La₄Sn₅Ge₂ (#10) by r2SCAN -> reflectance at 450 nm 51 %, reflectance at 550 nm 51 %, reflectance at 633 nm 53 %, reflectance at 650 nm 54 %
Mg₂Pd₃Si (#65) by r2SCAN -> EFG tensor eigenvalue Vzz for Si 0.18 ×10²¹ V/m², asymmetry parameter of the electric field gradient at Si 0.09
Ca3La3Au4 (Amm2) by r2SCAN -> La 5d PDOS per atom integrated over occupied states 2.4, mean energy of the filled lanthanum 5d states measured from the Fermi level -1.97 eV, La 4f PDOS per atom integrated over occupied states 0.2, mean energy of the filled lanthanum 4f states measured from the Fermi level -2.10 eV, Au 5d PDOS per atom integrated over occupied states 9.6, mean energy of the filled gold 5d states measured from the Fermi level -4.93 eV
CsCuMn₂I₈ (#147) by r²SCAN+U+rVV10 -> EFG tensor eigenvalue Vzz for Cs 0.05 ×10²¹ V/m², asymmetry parameter of the electric field gradient at Cs 0.00, magnitude of the Cs quadrupole coupling constant 0.0040 MHz, highest-frequency Cs NQR line 0.0009 MHz, EFG tensor eigenvalue Vzz for Cu -0.36 ×10²¹ V/m², asymmetry parameter of the electric field gradient at Cu 0.00
UTcNi₂ (#123) by r2SCAN -> interband ε2 at 3 eV 34, interband ε2 at 5 eV 14
C₁₀H₆B₂N₄F₄ (#12) by HSE06 -> calculated E_gap 4.8 eV
C₁₂H₁₀Cd₂N₁₆ (#2) by r²SCAN+rVV10 -> Cd 4d PDOS per atom integrated over occupied states 10, occupied Cd 4d band centre relative to the VBM -6.87 eV, C 2p PDOS per atom integrated over occupied states 2.7, occupied C 2p band centre relative to the VBM -5.57 eV, N 2p PDOS per atom integrated over occupied states 3.3, occupied N 2p band centre relative to the VBM -4.42 eV
TiAg₂ (#129) by r2SCAN -> interband ε2 at 0.5 eV 48, interband ε2 at 0.75 eV 39, interband ε2 at 1 eV 39, interband ε2 at 1.25 eV 31, interband ε2 at 1.5 eV 26, interband ε2 at 2 eV 29
ScCoNiZn (F-43m) by r2SCAN -> Zn 3d PDOS per atom integrated over occupied states 9.9, mean energy of the filled zinc 3d states measured from the Fermi level -6.94 eV
YMnRuGe₂ (#119) by r2SCAN -> volume magnetization μ0M 0.39 T, spin polarization at EF 25 %
La₃AuC (#11) by r2SCAN -> density of states at the Fermi level with spin-orbit coupling 0.86 per eV per atom
Zr₃Rh₅Si₂ (#127) by r2SCAN -> orbital-resolved DOS at EF for Zr 4d (eV⁻¹ per Zr atom) 0.88, orbital-resolved DOS at EF for Rh 4d (eV⁻¹ per Rh atom) 0.42, orbital-resolved DOS at EF for Si 3p (eV⁻¹ per Si atom) 0.30